First-principles data

## the gas-phase dissociative electron attachment e⁻ + InCl2(hmds) → InCl(hmds) + Cl⁻, hmds: bis(trimethylsilyl)amido
r²SCAN-D4//ωB97X-D3(BJ) results
remark: not checked against measurements
thermochemical threshold at 0 K: 0.24 eV

## NH2⁻ + WF5 fragmentation channel in DEA to gaseous WF5(NH2)
CCSD(T)//ωB97X-D3(BJ) results
remark: not checked against measurements
thermochemical threshold at 0 K: 2.65 eV

## the gas-phase dissociative ionization e⁻ + W(CO)5(py) → W(CO)5⁺ + pyridine + 2 e⁻, py: pyridine
ωB97M-V//ωB97X-D3(BJ) results
remark: not checked against measurements; far from the other functionals
thermochemical threshold at 0 K: 9.50 eV

## gas-phase dissociative electron attachment e⁻ + MoCl4(NCMe) → MoCl3(NCMe)⁻ (rearranged) + Cl, NCMe: acetonitrile
B2GP-PLYP-D3(BJ)//ωB97X-D3(BJ) results
remark: not checked against measurements
thermochemical threshold at 0 K: 0.97 eV

## the gas-phase dissociative electron attachment e⁻ + Pt(OH)(dmap) → Pt(OH)⁻ + dmap, dmap: 1-dimethylamino-2-propoxo
B2GP-PLYP-D3(BJ)//ωB97X-D3(BJ) results
remark: not checked against measurements
thermochemical threshold at 0 K: 2.48 eV

## the gas-phase ion-pair formation e⁻ + AlMe2(CH2tBu) → AlMe(CH2tBu)⁺ + CH3⁻ + e⁻
CCSD(T)//ωB97X-D3(BJ) results
remark: not checked against measurements
thermochemical threshold at 0 K: 9.26 eV

## gas-phase dissociative ionization e⁻ + CrO2(OH)(OtBu) → CrO2(OtBu)⁺ + OH + 2 e⁻
r²SCAN-D4//ωB97X-D3(BJ) results
remark: not checked against measurements
thermochemical threshold at 0 K: 12.86 eV

## gas-phase dissociative ionization e⁻ + MnCp(CO)(CNMe) → MnCp(CNMe) + CO⁺ + 2 e⁻, CNMe: methyl isocyanide
r²SCAN-D4//ωB97X-D3(BJ) results
remark: not checked against measurements; a ground state's spin is unsure
thermochemical threshold at 0 K: 15.33 eV

## gas-phase dissociative ionization e⁻ + GeF(hmds) → Ge(hmds)⁺ + F + 2 e⁻, hmds: bis(trimethylsilyl)amido
PBE0-D3(BJ)//ωB97X-D3(BJ) results
remark: not checked against measurements
thermochemical threshold at 0 K: 11.05 eV

## gas-phase dissociative ionization e⁻ + SiMe2Ph → SiMe2 + Ph⁺ + 2 e⁻
CCSD(T)//ωB97X-D3(BJ) results
remark: not checked against measurements
thermochemical threshold at 0 K: 11.43 eV

## gas-phase dissociative ionization e⁻ + Hf(NMe2)(OEt) → Hf(OEt) + NMe2⁺ (rearranged) + 2 e⁻
ωB97M-V//ωB97X-D3(BJ) results
remark: not checked against measurements
thermochemical threshold at 0 K: 9.58 eV

## gas-phase dissociative electron attachment e⁻ + LaH(OiPr)2 → LaH(OiPr) + OiPr⁻
PBE0-D3(BJ)//ωB97X-D3(BJ) results
remark: not checked against measurements
thermochemical threshold at 0 K: 3.02 eV

## gas-phase dissociative electron attachment e⁻ + Sn(hmds)(OH) → Sn(OH)⁻ + hmds, hmds: bis(trimethylsilyl)amido
B2GP-PLYP-D3(BJ)//ωB97X-D3(BJ) results
remark: not checked against measurements
thermochemical threshold at 0 K: 2.92 eV

## gas-phase dissociative electron attachment e⁻ + Cu(acac)(C2Me2) → Cu(C2Me2) + acac⁻, C2Me2: 2-butyne, acac: acetylacetonato
B2GP-PLYP-D3(BJ)//ωB97X-D3(BJ) results
remark: not checked against measurements
thermochemical threshold at 0 K: 2.03 eV

## gas-phase ion-pair formation e⁻ + TeH(hmds) → TeH⁻ + hmds⁺ (rearranged) + e⁻, hmds: bis(trimethylsilyl)amido
B2GP-PLYP-D3(BJ)//ωB97X-D3(BJ) results
remark: not checked against measurements
thermochemical threshold at 0 K: 6.00 eV

## gas-phase ion-pair formation e⁻ + AlMe2(NMe2) → AlMe2⁻ + NMe2⁺ (rearranged) + e⁻
CCSD(T)//ωB97X-D3(BJ) results
remark: not checked against measurements
thermochemical threshold at 0 K: 8.90 eV

## gas-phase dissociative ionization e⁻ + Ti(NH2)(NMe2)2 → Ti(NH2)(NMe2) + NMe2⁺ (rearranged) + 2 e⁻
r²SCAN-D4//ωB97X-D3(BJ) results
remark: not checked against measurements; a structure keeps a stray imaginary mode
thermochemical threshold at 0 K: 9.43 eV

## gas-phase ion-pair formation e⁻ + Mo(PMe3)2 → Mo(PMe3)⁻ (as loosely held pieces) + PMe3⁺ + e⁻
ωB97M-V//ωB97X-D3(BJ) results
remark: not checked against measurements
thermochemical threshold at 0 K: 8.44 eV

## gas-phase dissociative electron attachment e⁻ + La(NH2)(OiPr)2 → La(NH2)(OiPr)⁻ + OiPr
r²SCAN-D4//ωB97X-D3(BJ) results
remark: not checked against measurements
thermochemical threshold at 0 K: 4.06 eV

## gas-phase dissociative ionization e⁻ + TiPh(OMe)3 → TiPh(OMe)2⁺ (rearranged) + OCH3 + 2 e⁻
PBE0-D3(BJ)//ωB97X-D3(BJ) results
remark: not checked against measurements
thermochemical threshold at 0 K: 10.42 eV

## gas-phase dissociative electron attachment e⁻ + ScPhCl2 → ScCl2 + Ph⁻
r²SCAN-D4//ωB97X-D3(BJ) results
remark: not checked against measurements
thermochemical threshold at 0 K: 2.53 eV

## gas-phase dissociative electron attachment e⁻ + Fe(CO)4(NCMe) → Fe(CO)3(NCMe)⁻ (rearranged) + CO, NCMe: acetonitrile
B2GP-PLYP-D3(BJ)//ωB97X-D3(BJ) results
remark: not checked against measurements; the double hybrid and the other functionals disagree; spin-contaminated
thermochemical threshold at 0 K: 1.72 eV

## the gas-phase dissociative electron attachment e⁻ + Rh(SiH3)(CO)3 → Rh(SiH3)(CO)2⁻ + CO
CCSD(T)//ωB97X-D3(BJ) results
remark: not checked against measurements
thermochemical threshold at 0 K: -0.29 eV

## the gas-phase dissociative electron attachment e⁻ + Si(NMe2)2(OH) → Si(NMe2)2 + OH⁻
CCSD(T)//ωB97X-D3(BJ) results
remark: not checked against measurements
thermochemical threshold at 0 K: 1.65 eV

## gas-phase ion-pair formation e⁻ + Nb(SiMe3)F4 → NbF4⁻ + SiMe3⁺ + e⁻
r²SCAN-D4//ωB97X-D3(BJ) results
remark: not checked against measurements
thermochemical threshold at 0 K: 6.97 eV

## gas-phase ion-pair formation e⁻ + SiCl3(hfac) → SiCl2(hfac)⁺ + Cl⁻ + e⁻, hfac: hexafluoroacetylacetonato
B2GP-PLYP-D3(BJ)//ωB97X-D3(BJ) results
remark: not checked against measurements
thermochemical threshold at 0 K: 6.56 eV

## gas-phase dissociative ionization e⁻ + CoCp(chd) → CoCp⁺ + chd + 2 e⁻, chd: 1,3-cyclohexadiene
B2GP-PLYP-D3(BJ)//ωB97X-D3(BJ) results
remark: not checked against measurements; the double hybrid and the other functionals disagree
thermochemical threshold at 0 K: 10.57 eV

## gas-phase dissociative electron attachment e⁻ + MnCp(CO)(SMe2) → Mn(CO)(SMe2) + Cp⁻
ωB97M-V//ωB97X-D3(BJ) results
remark: not checked against measurements; spin-contaminated
thermochemical threshold at 0 K: 2.00 eV

## the gas-phase dissociative electron attachment e⁻ + AsMe2(NEt2) → AsMe2 + NEt2⁻
CCSD(T)//ωB97X-D3(BJ) results
remark: not checked against measurements
thermochemical threshold at 0 K: 1.72 eV

## gas-phase dissociative ionization e⁻ + AgCl(PMe3) → AgCl⁺ + PMe3 + 2 e⁻
CCSD(T)//ωB97X-D3(BJ) results
remark: not checked against measurements
thermochemical threshold at 0 K: 11.85 eV

## gas-phase ion-pair formation e⁻ + SePhCl → SeCl⁻ + Ph⁺ + e⁻
B2GP-PLYP-D3(BJ)//ωB97X-D3(BJ) results
remark: not checked against measurements
thermochemical threshold at 0 K: 8.95 eV

## gas-phase ion-pair formation e⁻ + RuCpH(CO) → RuCpH⁻ + CO⁺ + e⁻
CCSD(T)//ωB97X-D3(BJ) results
remark: not checked against measurements; some of this molecule's thresholds have a large triples correction; a ground state's spin is unsure
thermochemical threshold at 0 K: 15.57 eV